Co13Sn3 in Pm-3m by PET-OMat-S (machine-learned potential) => lowest optical phonon at the zone centre (negative if imaginary) -91.06 cm⁻¹
Li4CuBr5 in R3m, No. 160 by PET-MAD-S 1.6 (machine-learned potential) => lowest optical phonon at the zone centre (negative if imaginary) 21.97 cm⁻¹
V2WFe in Fm-3m by DFT-PBEsol => lowest optical phonon at the zone centre (negative if imaginary) 232.8 cm⁻¹
TiCo6Al5 in Cmmm, No. 65 by EAM (force field) => lowest optical phonon at the zone centre (negative if imaginary) -33.05 cm⁻¹
K2Li2MoO4 in C2/m, No. 12 by CHGNet 0.3.0 (machine-learned potential) => lowest optical phonon at the zone centre (negative if imaginary) 88.63 cm⁻¹
Cd3ZnS2Te2 in P3m1 by DFT-PBEsol => lowest optical phonon at the zone centre (negative if imaginary) 23.61 cm⁻¹
Mg2Ta2O7 in C2/m, No. 12 by DFT (r2SCAN) => lowest optical phonon at the zone centre (negative if imaginary) 15.46 cm⁻¹
OsIn2 in Fddd, No. 70 by DFT-PBEsol => lowest optical phonon at the zone centre (negative if imaginary) 45.27 cm⁻¹